Within DFT (PBE), a free-standing 2D crystal of WRe2S3Se3 (remark: doubtful) is found to have an ionization potential of 4.47 eV.